Within HSE, BaSrSbO4 [No. 1] is found to have a computed direct band gap of 3.05 eV.

C3SeCl [No. 28] was studied in HSE, where its computed direct band gap equals 2.80 eV.